| formula | symmetry | system | theory | remark | result |
|---|---|---|---|---|---|
| rhombohedral Au₃Sr₂Ge | R3̄m, rhombohedral | ε_biax = +1.5% in the (0001) plane | HISS | - | density of states within about 0.2 eV of the Fermi level 0.402 states/eV per atom; mean in-plane stress, positive in tension 1.329 GPa |
| cubic Ag₃Pt | Pm3̄m, cubic | 8 GPa | r²SCAN | - | density of states within about 0.2 eV of the Fermi level 0.255 states/eV per atom; mean Fermi velocity 9.406 10⁵ m/s |
| orthorhombic Al₂InPAs₂ | Immm, orthorhombic | using the GaAl₂PAs₂ cell parameters | r2SCAN+SOC | - | density of states within about 0.2 eV of the Fermi level 0.317 states/eV per atom |
| tetragonal Al₄Pd₅Zn | P4/mmm, tetragonal | using the MgPd₅Al₄ cell parameters | r²SCAN | - | density of states within about 0.2 eV of the Fermi level 0.324 states/eV per atom |
| orthorhombic TiHfGe₄ | Amm2, orthorhombic | ε_biax = +2.4% in the (001) plane, all other strains zero | r²SCAN | - | density of states within about 0.2 eV of the Fermi level 0.320 states/eV per atom; energy relative to the unstrained cell 17.65 meV/atom; mean in-plane stress, positive in tension 6.494 GPa |
| orthorhombic AlV₂ | Cmcm, orthorhombic | 6 GPa | r2SCAN+D3(BJ)-ATM | - | density of states within about 0.2 eV of the Fermi level 0.791 states/eV per atom |
| W2Nb | Cmmm | - | GGA-PBEsol | - | density of states within about 0.2 eV of the Fermi level 0.436 states/eV per atom; Drude plasma energy (mean over directions) 7.566 eV; resistivity times mean free path, ρλ (mean over directions) 8.013 10⁻¹⁶ Ω m² |
| hexagonal V₂NSb | P6₃/mmc, hexagonal | - | LDA | - | density of states within about 0.2 eV of the Fermi level 1.119 states/eV per atom |
| rhombohedral AlZn₃Mg₂ | R3̄m, rhombohedral | - | N12 | - | density of states within about 0.2 eV of the Fermi level 0.322 states/eV per atom |
| orthorhombic AlAu₃ | Imm2, orthorhombic | - | LDA | - | density of states within about 0.2 eV of the Fermi level 0.282 states/eV per atom; mean Fermi velocity 10.03 10⁵ m/s |
| monoclinic Ru₂Mo | C2/c, monoclinic | using the MoNi₂ cell parameters | GGA-PBEsol | - | density of states within about 0.2 eV of the Fermi level 0.698 states/eV per atom; Drude plasma energy (mean over directions) 7.054 eV; resistivity times mean free path, ρλ (mean over directions) 6.018 10⁻¹⁶ Ω m² |
| cubic TaSc₆SbO₂ | Fm3̄m, cubic | using the Sc₆TaNbO₂ cell parameters | HSE12s | - | density of states within about 0.2 eV of the Fermi level 1.054 states/eV per atom |
| hexagonal AlTi₄SiN₂ | P6̄m2, hexagonal | - | LDA | - | density of states within about 0.2 eV of the Fermi level 0.462 states/eV per atom |
| tetragonal InIr₂Sr₂Si | P4mm, tetragonal | - | r2SCAN+SOC | - | density of states within about 0.2 eV of the Fermi level 0.457 states/eV per atom |
| trigonal Ge₂In₂S₅ | P3̄m1, trigonal | - | r2SCAN+rVV10 | - | density of states within about 0.2 eV of the Fermi level 0.176 states/eV per atom |
| cubic CmNi₂ | Fd3̄m, cubic | - | HSE | - | density of states within about 0.2 eV of the Fermi level 0.248 states/eV per atom; largest spin moment on one atom 6.816 μB |
| ZrWNb2N4 | P3m1 | - | LDA | - | density of states within about 0.2 eV of the Fermi level 0.415 states/eV per atom |
| tetragonal AlTiAu₂ | P4/mmm, tetragonal | - | r2SCAN+D3(BJ) | - | density of states within about 0.2 eV of the Fermi level 0.464 states/eV per atom; spin polarisation near the Fermi level 17.30 %; largest spin moment on one atom 0.938 μB |
| hexagonal GaPt₂Zr | P6₃/mmc, hexagonal | - | GGA-PBEsol | - | density of states within about 0.2 eV of the Fermi level 0.486 states/eV per atom; shear modulus (Hill average) 69.32 GPa; Young's modulus (Hill average) 186.1 GPa; elastic constant C11 299.8 GPa; elastic constant C12 170.2 GPa; elastic constant C13 123.2 GPa |
| trigonal W₂Nb₃TaC₃ | P3m1, trigonal | - | rVV10 | - | density of states within about 0.2 eV of the Fermi level 0.387 states/eV per atom |
| rhombohedral TaLaAs₂ | R3̄m, rhombohedral | - | HSE | - | density of states within about 0.2 eV of the Fermi level 0.314 states/eV per atom; mean Fermi velocity 4.921 10⁵ m/s |
| FeCdSn2SbAs3 | Cm | - | GGA-PBEsol | not the ground state | density of states within about 0.2 eV of the Fermi level 0.643 states/eV per atom; spin polarisation near the Fermi level -38.66 %; largest spin moment on one atom 2.249 μB |
| orthorhombic CoZnTi₄N₂ | Amm2, orthorhombic | ε_biax = -2.4% in the (010) plane | r²SCAN | - | density of states within about 0.2 eV of the Fermi level 0.545 states/eV per atom; energy relative to the unstrained cell 19.61 meV/atom; mean in-plane stress, positive in tension -11.37 GPa |
| tetragonal Zr₂SrKO₆ | P4/mmm, tetragonal | - | HSE | - | density of states within about 0.2 eV of the Fermi level 0.448 states/eV per atom |